Calculated properties

DFT-PBE run on trigonal PbAl₂ZrO₆ [P3̄m1] finished: mean atomic volume = 13 Å³ per atom